First-principles data

Within DFT-r2SCAN, Mn3Co8Si5 [Pm-3m] is found to have a formation energy per atom of -0.48 eV per atom.
Ra3MoO6 [Fm-3m, cubic] was studied in DFT-r2SCAN, where its formation energy per atom equals -2.61 eV per atom.
CaMnSb2 [P4/nmm, tetragonal] was studied in DFT-r2SCAN, where its formation energy per atom equals -0.70 eV per atom.
Within r²SCAN+rVV10, Pr2SiO4(CN2) [P-1] is found to have a formation energy per atom of -2.59 eV per atom.
Within r²SCAN+rVV10, CdTi2O5 [Cmcm, orthorhombic] is found to have a formation energy per atom of -2.83 eV per atom.
Within DFT-HSE06, Ga2Al4O9 [P-3c1, trigonal] is found to have a formation energy per atom of -2.74 eV per atom.
Measurements on Ga2Se3 (phase not stated) find a formation enthalpy of -406 kJ/mol. β-gallium(III) selenide [Cc, monoclinic] was studied in DFT-r2SCAN, where its formation energy per atom equals -0.70 eV per atom.
Ag2HgSnTeSe3 [P1, triclinic] was studied in DFT-r2SCAN, where its formation energy per atom equals -0.26 eV per atom.
Sc2BiO [P4/nmm, tetragonal] was studied in DFT-r2SCAN, where its formation energy per atom equals -1.63 eV per atom.
Ta2NiS4 [P-3m1] was studied in r²SCAN+rVV10, where its formation energy per atom equals -1.05 eV per atom.
RbGdS4 [P4/nbm, tetragonal] was studied in r²SCAN+rVV10, where its formation energy per atom equals -1.44 eV per atom.
Sc2NiSi [P21/m, monoclinic] was studied in r²SCAN+rVV10, where its formation energy per atom equals -0.71 eV per atom.
Within DFT-r2SCAN, double perovskite Sr2CrNbO6 is found to have a formation energy per atom of -3.09 eV per atom.
Within DFT-r2SCAN, Zn2SiSe4 [I-42m] is found to have a formation energy per atom of -0.70 eV per atom.
Within DFT-r2SCAN, Zn2Al4Si5O18 [Cccm, orthorhombic] is found to have a formation energy per atom of -2.92 eV per atom.
Na4PbSi2Se6 [C2] was studied in r²SCAN+rVV10, where its formation energy per atom equals -1.01 eV per atom.
Within DFT-r2SCAN, Rh3Sb [Pm-3m] is found to have a formation energy per atom of -0.27 eV per atom.
Within DFT-r2SCAN, SrCd2O3 [Immm] is found to have a formation energy per atom of -1.76 eV per atom.
Ce2SeF4 [R-3m] was studied in r²SCAN+D4, where its formation energy per atom equals -3.95 eV per atom.
Within DFT-r2SCAN, In5As3S3 [Cm, monoclinic] is found to have a formation energy per atom of -0.53 eV per atom.
Within DFT-r2SCAN, α-AgGaO2 [R-3m] is found to have a formation energy per atom of -1.42 eV per atom.
Within r²SCAN+rVV10, Nb4SiC3 [P63/mmc, hexagonal] is found to have a formation energy per atom of -0.64 eV per atom.
Within r²SCAN+rVV10, NbNi8 [I4/mmm] is found to have a formation energy per atom of -0.10 eV per atom.
MgHgSn2P4 [I-4, tetragonal] was studied in HSE06+D3, where its formation energy per atom equals -0.20 eV per atom.